rev-vdW-DF2//r2SCAN+rVV10 run on clean Mo(110), full inhibitor layer of acetic acid (bound by AcOH → C2H3O* + O* + ½ H2), supercell area 1.54 nm², surface density 3.9 molecules per nm² (remark: r2SCAN+rVV10 missed its lab check on layers' densities and losses; the first product reacted further) finished: mean reaction energy per molecule = -3.22 eV, reaction energy of putting back the most weakly held molecule = -2.67 eV
r2SCAN+rVV10//rev-vdW-DF2 run on the reaction NbF4* → NbF3* + F* on Si-terminated NbSi2(10-12) (remark: this method puts whole depositions too far uphill; the surface itself rearranges) finished: reaction energy (each species adsorbed separately) = -0.50 eV
r2SCAN+SOC + Boltzmann transport with a constant mean free path run on Ni13In9 intermetallic in C2/m, no. 12, r²SCAN geometry, b < c < a setting (remark: the same calculation in r2SCAN missed its lab check) finished: ordinary weak-field Hall coefficient at 295 K (negative if electron-like) (averaged over directions) = -1.05 ×10⁻¹⁰ m³/C
LDA + Kubo-Greenwood on PBEsol geometries run on CuAl intermetallic in C2/m, no. 12, aluminum atoms randomly occupying copper lattice sites, c = 3.0/100 per lattice site, or 6% relative to Cu sites only, static ions, directional average (remark: not checked against measurements; the extrapolation to zero broadening is over 20% unsure) finished: residual resistivity = 8.3 μΩ cm, residual resistivity per defect concentration = 2.8 μΩ cm per % of sites